cubic ScZrPt₄ [F4̄3m, cubic]
functional: DFT-PBEsol
formation enthalpy: -0.89 eV atom⁻¹

TaMo3As4 [P-6m2], -1% uniaxial strain along [0001]
functional: DFT-PBE
avg. transverse strain εT: 0.401 %

trigonal InGaSSe [P3m1, trigonal], (0001) biaxial strain, ε = +1.5%
functional: HSE06@PBE
calculated minimum vertical band gap: 1.067 eV

tetragonal ordered AlAs₀.₅Sb₀.₅ [P4̄m2, tetragonal]
functional: WC
hole eff. mass (directional harmonic avg.): 0.187 m₀
isotropic shear modulus μ (Hill approximation): 33.45 GPa
Young's modulus E in the Hill approximation: 85.13 GPa
elastic constant C11: 113.8 GPa
elastic constant C12: 26.52 GPa

L12 MgAg₃ [Pm3̄m, cubic]
functional: DFT-PBEsol
electronic DOS in a window of about ±0.2 eV centered on the Fermi energy: 0.283 states/eV per atom
Fermi-surface average of vF: 12.68 10⁵ m/s
isotropic shear modulus μ (Hill approximation): 32.74 GPa
Young's modulus E in the Hill approximation: 88.15 GPa
elastic constant C11: 117.8 GPa
elastic constant C12: 84.35 GPa

tetragonal Hf₆Fe₇Ga₁₆ [I4/mmm, tetragonal]
functional: DFT-PBE
formation enthalpy: -0.29 eV atom⁻¹

tetragonal CdTi₄P₄S [I4/mmm, tetragonal], 8 GPa
functional: DFT-PBEsol
V/N: 17.0 Å3/atom

trigonal Ga₂AlP₂As [P3m1, trigonal]
functional: DFT-PBE
formation enthalpy: -0.46 eV atom⁻¹

hexagonal PbSnP₂ [P6̄m2, hexagonal]
functional: rSCAN
Fermi-surface average of vF: 7.410 10⁵ m/s

calcite-type GaBO3 [R-3c], +3% biaxial strain in the (10-10) plane, other dimensions held
functional: PET-MAD-S 1.6 (machine-learned potential)
strain energy: 20.11 meV per atom
average in-plane normal stress (+ tensile, − compressive): 11.44 GPa

tetragonal YSi₂NbO₈ [I4̄m2, tetragonal]
functional: MACE-MPA-0+D3(BJ) (machine-learned potential)
isotropic shear modulus μ (Hill approximation): 78.85 GPa
Young's modulus E in the Hill approximation: 208.5 GPa
elastic constant C11: 348.8 GPa
elastic constant C12: 66.67 GPa
elastic constant C13: 129.0 GPa
elastic constant C33: 442.1 GPa

orthorhombic GeSc₂Se₂Te₂ [Imm2, orthorhombic]
functional: DFT-PBEsol
remark: doubtful: the gap is so narrow that the bands may be inverted
effective mass of electrons: 0.39 m₀

rhombohedral CoPd [R3̄m, rhombohedral], 4.5 GPa
functional: DFT (LDA)
magnetic moment per atom: 1.07 μ_B/atom
expt.: CoPd (phase not stated) at ambient pressure: saturation moment per atom = 1.16 μB

cubic CoAg [Pm3̄m, cubic]
functional: DFT (LDA)
remark: doubtful: it includes the strain energy of another functional's geometry
total-energy difference E − E_Cmmm: 33.88 meV per atom

trigonal GaBSb₂ [P3m1, trigonal]
functional: PET-OMAD-S (machine-learned potential)
V/N: 22.7 Å3/atom

Ba2LaTaO6 [R-3]
functional: PBE0@PBE
calculated minimum vertical band gap: 6.345 eV